Q: What does r2SCAN with spin–orbit coupling give for triclinic PtC<sub>10</sub>N<sub>2</sub>H<sub>8</sub>Br<sub>2</sub>Cl<sub>2</sub> (space group P-1, no. 2)?
A: The r2SCAN+SOC band gap is 1.96 eV.

Q: What does r2SCAN with spin–orbit coupling give for monoclinic C<sub>8</sub>H<sub>8</sub>ClNO (space group Cc, no. 9)?
A: The r2SCAN+SOC band gap is 3.80 eV.

Q: What does r2SCAN with spin–orbit coupling give for Ba3CaTi2O8 (space group P-3m1)?
A: The r2SCAN+SOC band gap is 5.06 eV.

Q: What does r2SCAN with spin–orbit coupling give for TlBiCdCl6 (space group P-31c)?
A: The r2SCAN+SOC band gap is 2.75 eV.

Task: estimate the r2SCAN with spin–orbit coupling result for monoclinic Na<sub>2</sub>Mg<sub>2</sub>WO<sub>6</sub> (space group C2/m, no. 12).
Answer: r2SCAN+SOC band gap 3.64 eV

Task: estimate the r2SCAN with spin–orbit coupling result for tetragonal Rb<sub>3</sub>MgBr<sub>5</sub> (space group I4/mcm, no. 140).
Answer: r2SCAN+SOC band gap 4.37 eV

Task: estimate the r2SCAN with spin–orbit coupling result for trigonal Na<sub>2</sub>AcIrH<sub>8</sub> (space group P-3m1, no. 164).
Answer: r2SCAN+SOC band gap 2.77 eV

Task: estimate the r2SCAN with spin–orbit coupling result for monoclinic Cs<sub>5</sub>H<sub>3</sub>At<sub>2</sub> (space group C2/m, no. 12).
Answer: r2SCAN+SOC band gap 3.09 eV